Computed values

Crystal  Space group  Method  E_form [eV/atom]
Ta4WSe10  R3m  rVV10  -0.67